Simulation summary

1. a-InGaZnO₄ with an OH site density of 6.9 sites/nm², HfCl4 adsorbed on a full inhibitor layer of (dimethylamino)trimethylsilane (bound by SiMe3(NMe2) + H* → SiC3H9* + C2H7N; 3.4 per nm²), less one molecule per cell,, supercell area 1.16 nm², p_gas = 10 Pa: transition-state theory on rev-vdW-DF2//r2SCAN+rVV10 (remark: not checked against measurements; it binds more strongly between the inhibitors; one patch of a glass that a learned potential made; the slab has a lower form; with estimated vibrations) log10 of the equilibrium fractional coverage by the intact molecule at 250 °C, ignoring reactions -9.3
2. diamond cubic Si in Fd-3m, B on Si's site next to a vacancy of Si, charge 0, spin 1/2, about Cs symmetry, nucleus: Si with 4 Si at 2.36 Å, 3.81 Å from the atom with the most spin: hybrid DFT (HSE06) (remark: the isotropic part lacks core polarization) A_iso(²⁹Si) -26.8 MHz, silicon-29 dipolar hyperfine coupling constant (A∥ − A_iso)/2 -4.47 MHz
3. pristine (111) face of Cu₂O, ordered monolayer of the carboxylic acid C13H10O2 (R-COOH → RCOO* + H*, R = biphenyl-4-yl, H* on a surface anion), Γ = 3.23 molecules nm⁻², 1/cell: rev-vdW-DF2 (remark: this kind of calculation missed its lab check; a non-stoichiometric surface may be more stable; protons moved, so the layer isn't quite the equation's product; includes a rearrangement of the surface) adlayer thickness from the outermost atom of the uncoated surface to that of the adsorbates, disregarding hydrogen 8.4 Å
4. gaseous NOI, name: iodooxonitrogen: ωB97X-D3(BJ) d(N–O) 1.133 Å, d(N–I) 2.295 Å, iodine–nitrogen–oxygen angle 115 degrees
5. free-standing monolayer WS2 (2H) under 2% biaxial tension: rev-vdW-DF2 calculated energy gap 1.45 eV
6. the gas-phase dissociative ionization e⁻ + InMe2(NEt2) → InMe(NEt2) + CH3⁺ + 2 e⁻: r2SCAN-D4//ωB97X-D3(BJ) (remark: not checked against measurements) thermochemical reaction threshold ΔE(0 K) 12.55 eV
7. LuNiP in No. 194, at the r2SCAN equilibrium geometry: r2SCAN + Boltzmann transport with a constant mean free path (remark: this method missed its lab check) 295 K Hall concentration (unsigned, from the mean Hall coefficient) 4.75 ×10²² cm⁻³, 295 K Hall mobility per nm of MFP 0.805 cm² V⁻¹ s⁻¹
8. dissociative electron ionisation of an isolated GaFCl molecule into GaF⁺, atomic chlorine and 2 outgoing electrons: r2SCAN-D4//ωB97X-D3(BJ) (remark: not checked against measurements) thermochemical reaction threshold ΔE(0 K) 12.56 eV
9. ZnO, F-on-O substitution paired with a Zn monovacancy, charge +1, spin 1, about Cs symmetry, nucleus: F with 3 Zn at 2.05 to 2.06 Å, part of the defect, 3.61 Å from the atom with the most spin: hybrid DFT (HSE06) (remark: in a test radical the isotropic part was over 25% off the all-electron value) ¹⁹F isotropic hfc constant -0.79 MHz, ¹⁹F dipolar hyperfine coupling T (A∥ = A_iso + 2T) 1.53 MHz
10. amorphous InGaZnO_x (In/Ga/Zn molar ratio 2/2/1), O atom (bonded to 1 In, 1 Ga and 2 Zn at 1.94 to 2.29 Å), defect-free, melt-quenched sample 4: HSE06 on r2SCAN geometries (remark: such values missed their lab check; a learned potential made the glass) nuclear quadrupole coupling constant C_Q of ¹⁷O 3.02 MHz
11. dissociation of adsorbed CH₂C(CH)CH₂O into adsorbed CH₂C(C)CH₂O and H on Ru(101̄5): RPBE//rev-vdW-DF2 (remark: not checked against measurements) ΔE_rxn (species adsorbed separately) -0.85 eV
12. a-Si₃N₄ with 4.3 NH₂/nm² and 4.3 NH/nm², reaction [C2H3O2]* + WCl5 → Cl* + [C2H3O2]WCl4 at a full inhibitor layer of acetic acid (bound by AcOH + NH2* → C2H3O2* + NH3; 4.3 per nm²), 1.16 nm² periodic slab model: r2SCAN+rVV10 (remark: one patch of a glass that a learned potential made; the slab has a lower form) transition-state W–O distance (reacting atoms) 3.89 Å, transition-state Cl–Si distance (reacting atoms) 3.75 Å, transition-state W–Cl distance (reacting atoms) 2.24 Å, transition-state O–Si distance (reacting atoms) 2.16 Å